DFT results

crystal & system & theory & remark & maximum energy increase from any state to any later state along the reaction path, counting desorption [eV] \\
\hline
α-quartz SiO₂ (101̄0) slab, vicinal silanol coverage 7.6 nm⁻² & etch step (*O)3SiF + HF(g) + NH3(g) → (*O)2SiF2 + *OH + NH3(g) (HF breaking the Si-O back bond, with NH3 as the proton's relay), 1.31 nm² slab model & r2SCAN+rVV10 & this method missed its lab check on barriers; a better way to the gas may need less; a higher saddle may lie on the way; a proton is already shared or passed in the adsorbed state; the reference surface relaxed to a lower form & 2.12 \\